{"compound": "orthorhombic Sn4As3Se", "space_group": "#65", "method": "r²SCAN+rVV10", "calculated band gap [eV]": 0.00}
{"compound": "rhombohedral Sr2CaAg2Al7", "space_group": "#166", "method": "r2SCAN meta-GGA", "width of hyperbolic range [eV]": 0.00, "mean interband ε2 from 800 to 2500 nm": 34}
{"compound": "orthorhombic Ce3NiSi3", "space_group": "#44", "method": "r2SCAN meta-GGA", "field gradient Vzz (Ni) [×10²¹ V/m²]": 6.51, "field gradient's asymmetry (Ni)": 0.45, "quadrupole coupling size (Ni) [MHz]": 25.5, "highest NQR line (Ni) [MHz]": 13.2}
{"compound": "monoclinic Ag3Cr2TiSe6", "space_group": "#12", "method": "r2SCAN meta-GGA", "magnetic moment [μB per atom]": 0.42}
{"compound": "hexagonal Zr6MnTe2", "space_group": "#189", "method": "r2SCAN meta-GGA", "unscreened plasma energy of free electrons [eV]": 2.49, "least unscreened plasma energy over polarisations [eV]": 1.59, "lowest plasmon [eV]": 17.65, "sunlight absorbed by an opaque piece [%]": 43, "daylight through a 10 nm film [%]": 22, "width of hyperbolic range [eV]": 0.00}
{"compound": "hexagonal CrZn15", "space_group": "#187", "method": "r2SCAN meta-GGA", "mean Bader basin volume (Cr) [Å³]": 12.8, "mean Bader basin volume (Zn) [Å³]": 14.2}
{"compound": "monoclinic C8H10N6O5", "space_group": "#4", "method": "r²SCAN+rVV10", "electrons per atom (filled shells, N 2p)": 2.9, "band centre from the valence band top (filled shells, N 2p) [eV]": -5.48}
{"compound": "tetragonal CePt2In7", "space_group": "#139", "method": "r2SCAN meta-GGA", "electrons per atom (filled shells, In 5s)": 1.1, "band centre from the Fermi level (filled shells, In 5s) [eV]": -5.64, "electrons per atom (filled shells, In 5p)": 1.9, "band centre from the Fermi level (filled shells, In 5p) [eV]": -3.21}
{"compound": "triclinic RuAlSi", "space_group": "#2", "method": "r2SCAN meta-GGA", "volume [Å³ per atom]": 13.2}
{"compound": "monoclinic Sc4Pd2Cu3", "space_group": "#12", "method": "r2SCAN meta-GGA", "volume [Å³ per atom]": 16.8}
{"compound": "trigonal TaBS", "space_group": "#164", "method": "r²SCAN+rVV10", "absorption of a small sphere in water (400 to 700 nm) [μm²/μm³]": 12, "absorption of a small sphere in water (700 to 1350 nm) [μm²/μm³]": 6.4}
{"compound": "monoclinic YBC", "space_group": "#12", "method": "r2SCAN meta-GGA", "width of hyperbolic range [eV]": 0.00, "mean interband ε2 from 800 to 2500 nm": 12}